Simulation summary

ordered ZrSnS₁.₅Se₂.₅ in P1, No. 1, neutral vacant tin site (next to 1 S and 5 Se), pure-element reservoirs, 24-atom supercell / PBE+D3(BJ) / formation energy: 3.73 eV
β-Sn3N4 in P63/m, neutral Sn vacancy, 28-atom cell, N-rich / MACE-MPA-0 (machine-learned potential) / formation energy: 7.57 eV
ZnSc₂O₄ in R3m, No. 160 / MACE-MPA-0 (machine-learned potential) / shear modulus (Hill average): 57.02 GPa / Young's modulus (Hill average): 151.9 GPa / elastic constant C11: 248.0 GPa / elastic constant C12: 113.0 GPa / elastic constant C13: 104.9 GPa / elastic constant C33: 220.6 GPa
GaAlO3 in R-3, (0001) surface, 13.4 Å film / LDA / electron affinity: 3.47 eV
Pb3STe2 in I4/mmm, (100) surface, 11.1 Å film / r²SCANh (remark: doubtful: the step to a band edge, which was taken from another method's bands, may not hold here) / calculated band gap: 0.53 eV
In3GaAs4 in Cm, (010) surface, 4.2 Å film / GGA-PBEsol / ionization potential: 5.14 eV
ordered Zr₀.₅Ti₀.₅O₂(110) surface in Pmc2₁, No. 26, film thickness 10.8 Å / GGA-PBE / electron affinity: 4.20 eV
ordered Mg₀.₇₅Zn₀.₂₅O in Pm3̄m, No. 221 / GGA-PBEsol / volume: 9.5 Å³ per atom